When wurtzite-stannite Cu2GeS4Zn (space group Pmn2_1) is calculated with r2SCAN+rVV10, the volume per atom is 18.3 A^3/atom.